NiPdAgSn (space group P4/mmm, #123), 2/2 superlattice; DFT (PBE); theoretical band-gap energy 0.0 eV
VTaC2 (space group R-3m, #166); DFT (PBEsol); theoretical band-gap energy 0.0 eV
V4C2AsP (space group P-3m1), 2 + 2 superlattice; DFT (PBEsol); heat of formation -0.7 eV per atom
SnSeTe, isolated sheet; PBE+D3(BJ) (remark: doubtful); work function 5.3 eV
GeC, sheet, two layers, turned 180°, C over Ge; rev-vdW-DF2; length of lattice vector a 3.230 Å; mean nearest-neighbor separation 1.865 Å; geometric thickness (center to center of the outermost atoms) 3.554 Å; centre-to-centre interlayer spacing 3.547 Å
MoTe2, sheet, two layers, turned 180°, Te over a hollow; rev-vdW-DF2; ionization potential (IP) 5.1 eV
rutile GeO2 (space group P42/mnm); HSE06@PBE; theoretical band-gap energy 3.0 eV; vs experiment: band gap 4.68 eV (rutile)
ceria (CeO2) (space group Fm-3m); MACE-MPA-0+D3(BJ) (machine-learned potential); heat of formation -3.7 eV per atom; vs experiment: formation enthalpy -1088.7 kJ/mol, or -3.7612 eV/atom (298 K)